{"formula": "GaAl₃P₃As", "sg": "Amm2, no. 38", "xc": "GGA-PBEsol", "formation energy from the elements [eV atom⁻¹]": -0.5}
{"formula": "BeTiB", "sg": "P-6m2", "xc": "GGA-PBE", "formation energy from the elements [eV atom⁻¹]": -0.5}
{"formula": "Cs₂ClI", "sg": "R-3m, no. 166", "xc": "PW91", "remark": "doubtful: it includes the strain energy of another functional's geometry", "formation energy from the elements [eV atom⁻¹]": -1.8}
{"formula": "Fe-Co-Pt compound FeCoPt₂", "sg": "Cmmm, no. 65", "xc": "MACE-MPA-0 (machine-learned potential)", "formation energy from the elements [eV atom⁻¹]": -0.2}
{"formula": "In₆PNAs₂Sb₂", "sg": "P1, no. 1", "xc": "MACE-MPA-0 (machine-learned potential)", "formation energy from the elements [eV atom⁻¹]": -0.1}
{"formula": "Sn₂SiGe₃", "sg": "Cm, no. 8", "xc": "GGA-PBE", "formation energy from the elements [eV atom⁻¹]": 0.1}
{"formula": "Pt₆Si₂Ge", "sg": "P-6, no. 174", "xc": "GGA-PBEsol", "formation energy from the elements [eV atom⁻¹]": -0.6}
{"formula": "LaSbTe", "sg": "P4/nmm", "xc": "GGA-PBE", "formation energy from the elements [eV atom⁻¹]": -1.3}
{"formula": "NiCaGeH", "sg": "P4/nmm, no. 129", "xc": "GGA-PBE", "remark": "doubtful: it includes the strain energy of another functional's geometry", "formation energy from the elements [eV atom⁻¹]": -0.5}
{"formula": "Zr₂HfCN₂", "sg": "P-3m1, no. 164", "xc": "r²SCAN", "remark": "doubtful: it includes the strain energy of another functional's geometry", "formation energy from the elements [eV atom⁻¹]": -1.7}
{"formula": "PdAsP", "sg": "Cc, no. 9", "xc": "LDA", "formation energy from the elements [eV atom⁻¹]": -0.4}
{"formula": "SiGe2N4", "sg": "Imma", "xc": "PET-OMAD-S (machine-learned potential)", "formation energy from the elements [eV atom⁻¹]": -0.5}
{"formula": "GeHf₃O₈", "sg": "P-4m2, no. 115", "xc": "MACE-MPA-0 (machine-learned potential)", "formation energy from the elements [eV atom⁻¹]": -3.0}
{"formula": "Ag2InAlSe4", "sg": "I-4", "xc": "MACE-MPA-0 (machine-learned potential)", "formation energy from the elements [eV atom⁻¹]": -0.5}
{"formula": "lithium calcium phosphide LiCaP", "sg": "P-62m, no. 189", "xc": "LDA", "remark": "doubtful: it includes the strain energy of another functional's geometry", "formation energy from the elements [eV atom⁻¹]": -1.1}
{"formula": "Ag-Cu-Sn compound AgCu₂Sn", "sg": "P2₁/m, no. 11", "xc": "LDA", "formation energy from the elements [eV atom⁻¹]": 0.0}